Simulation summary

Formula & Space group & Case & Method & Remark & Apparent Hall density at T = 295 K based on the magnitude of the average R$_{H}$ [×10²² cm⁻³] & μ$_{H}$(295 K) per nm of mean free path [cm²/Vs] \\
\hline
Al$_{2}$LiRh & No. 225 & r2SCAN structure & PBEsol + Boltzmann transport with a constant mean free path & the same calculation in r2SCAN missed its lab check & 10.8 & 0.690 \\
In$_{2}$IrLi & No. 225 & r2SCAN structure & LAK + Boltzmann transport with a constant mean free path & the same calculation in r2SCAN missed its lab check & 8.82 & 0.723 \\
β-tungsten diphosphide & - & r2SCAN structure, axes a < c < b & r2SCAN + Boltzmann transport with a constant mean free path & this method missed its lab check; so anisotropic that a polycrystal's value can lie far from the mean & 0.927 & 1.61 \\
La2Rh3Si5 & Ibam & r2SCAN structure, axes c < a < b & r2SCAN + Boltzmann transport with a constant mean free path & this method missed its lab check; the bands' parts of the mean Hall coefficient nearly cancel, so unequal scattering could change even its sign & 1.45 & 1.72 \\
RhTaTe$_{4}$ & No. 31 & r2SCAN structure, axes a < b < c & r2SCAN + Boltzmann transport with a constant mean free path & this method missed its lab check; without dispersion, so weakly bound layers or chains may lie too far apart; its Fermi surface is small, so slight doping could change this greatly; the bands' parts of the mean Hall coefficient nearly cancel, so unequal scattering could change even its sign; so anisotropic that a polycrystal's value can lie far from the mean & 0.0654 & 4.97 \\
PtSn4-type IrSn$_{4}$ & - & r2SCAN structure, axes c < a < b & PBEsol + Boltzmann transport with a constant mean free path & the same calculation in r2SCAN missed its lab check & 1.33 & 2.49 \\
BRh$_{2}$ & No. 62 & r2SCAN structure, axes b < a < c & LAK + Boltzmann transport with a constant mean free path & the same calculation in r2SCAN missed its lab check & 13.0 & 0.391 \\
MAX-phase InNZr$_{2}$ & - & r2SCAN structure & HSE06 + Boltzmann transport with a constant mean free path & the same calculation in r2SCAN missed its lab check & 1.65 & 2.07 \\
ZrNiAl-type LaPdSn & - & r2SCAN structure & r2SCAN + spin-orbit coupling + Boltzmann transport with a constant mean free path & the same calculation in r2SCAN missed its lab check; so anisotropic that a polycrystal's value can lie far from the mean & 0.591 & 2.31 \\
Ge$_{4}$Ni$_{4}$Sc$_{3}$ & No. 71 & r2SCAN structure, axes a < b < c & r2SCAN + Boltzmann transport with a constant mean free path & this method missed its lab check; the bands' parts of the mean Hall coefficient nearly cancel, so unequal scattering could change even its sign & 6.01 & 0.453 \\
tetragonal molybdenum monoboride & - & r2SCAN structure & HSE06 + Boltzmann transport with a constant mean free path & the same calculation in r2SCAN missed its lab check & 6.65 & 0.891 \\
B$_{2}$Cu$_{5}$Pd$_{5}$ & No. 216 & r2SCAN structure & r2SCAN + spin-orbit coupling + Boltzmann transport with a constant mean free path & the same calculation in r2SCAN missed its lab check; may not be converged & 2.90 & 0.953 \\
Cr3Si-type Nb$_{3}$Si & - & r2SCAN structure & r2SCAN + spin-orbit coupling + Boltzmann transport with a constant mean free path & the same calculation in r2SCAN missed its lab check; the lattice has imaginary phonons at 295 K in one or more functionals & 3.53 & 1.84 \\
Zr2NiAs2 & P63/mmc & r2SCAN structure & PBEsol + Boltzmann transport with a constant mean free path & the same calculation in r2SCAN missed its lab check & 0.213 & 6.42 \\
rutile TaO2 & P42/mnm & r2SCAN structure & r2SCAN + Boltzmann transport with a constant mean free path & this method missed its lab check; the lattice has imaginary phonons at 295 K in one or more functionals; so anisotropic that a polycrystal's value can lie far from the mean & 2.31 & 2.21 \\
AlB2-type HfB2 & P6/mmm & r2SCAN structure & HSE06 + Boltzmann transport with a constant mean free path & the same calculation in r2SCAN missed its lab check & 0.449 & 6.50 \\